DD-PBE0 gives gallium substituting for boron in Ba2MgB2O6 (R-3m) (1 in 8) a computed widest band gap in the vicinity of the Fermi level of 7.024 eV and a computed HOMO-LUMO gap of 7.024 eV. r²SCAN+SOC gives boron substituting for carbon in Y2RuAgC (P4/mmm) (1 in 6) a density of states within about 0.4 eV of the Fermi energy of 0.488 states/eV per atom. PBEsol predicts that a neutral bismuth-on-arsenic antisite defect in Ca2BiAs (P4/mmm) (32-atom cell) has a density of states within about 0.4 eV of the Fermi energy of 0.389 states/eV per atom. PBEsol predicts that Cs2PbBrI3 (Immm) has an average volume per atom of 49.3 Å^3/atom. MS-PBEl gives BaCuSn2 (Cmcm) a computed electronic band gap of 0.00 eV. PBEsol gives Li3Lu3SeS5 (Cm) an incompressibility of 53 GPa. PBEsol gives the (0 1 0) surface plane of Ta2Nb7 (C2/m) (7.0 Å film) an E_vac − EF of 4.73 eV. HSE12s predicts that the (10-10) surface of CoPt2Ni3 (P-3m1) (6.8 Å film) has a density of states within about 0.2 eV of the Fermi energy of 0.275 states/eV per atom and a spin polarization near EF of -3.10 %.